Simulation summary

Task: estimate the HSE06 result for Be on Al's site next to Li on Al's site in wurtzite AlN in P63mc (charge -1, spin 1, about C1 symmetry, nucleus: Li with 4 N at 1.91 to 2.30 Å, part of the defect, 2.18 Å from the atom with the most spin).
Answer: ⁷Li isotropic hyperfine coupling constant -1.35 MHz, axial component b of the ⁷Li hyperfine tensor (A∥ = A_iso + 2b) -1.64 MHz, C_Q(⁷Li) 0.37 MHz, η_EFG 0.63, integrated spin magnetization in the atom's Voronoi volume 0.073 electrons and p-orbital spin population in the atom's PAW sphere 0.008 electrons